First-principles data

Sc$_{4}$FeCo$_{3}$(100) (space group I4/mmm), 4.3 Å thick layer by HISS => magnetization M 0.50 μ_B/atom
Ti$_{2}$CoGa$_{3}$(10$\bar{1}$0) (space group P6$_{3}$/mmc), 8.7 Å thick layer by r2SCAN+rVV10 => magnetization M 0.49 μ_B/atom
Mn$_{2}$Ta$_{2}$O$_{7}$ (space group C2/m) by r2SCAN+rVV10 (remark: not the ground state) => magnetization M 0.91 μ_B/atom
Mg2MnNi3 (space group P63/mmc), (10-10) surface, 4.2 Å film by HISS => magnetization M 1.11 μ_B/atom
PdNi, (11-20) film, about 8 Å thick by GAM => magnetization M 0.52 μ_B/atom
Co$_{3}$PdNi(11$\bar{2}$0) (space group R3m), 6.4 Å thick layer by PBEsol => magnetization M 1.27 μ_B/atom
CoNi$_{3}$Mn$_{4}$ (space group Im$\bar{3}$m) by AM05 => magnetization M 2.26 μ_B/atom
CsCl-type NpTe(110), 10.4 Å thick layer by r²SCAN => magnetization M 2.47 μ_B/atom